DFT results

rev-vdW-DF2 gives the band of the N-C stretch of CH2 bonded to C and N (mixed with the N-C stretch of CH3 bonded to N; one mode per cell) at the reacting site before the step O-Hf(NEtMe)(OH)2* + H2O → O-Hf(OH)3* + HNEtMe (earlier: Hf(NEtMe)4 binds at O-H and loses NEtMe as HNEtMe, then H2O replaces the grafted group's NEtMe with OH, releasing HNEtMe (twice)) on α-cristobalite SiO2(101) surface with 4.9 single silanol groups per nm² (1.6 nm² cell) (remark: such values missed their lab check in r2SCAN+rVV10) a harmonic wavenumber of 1141 1/cm.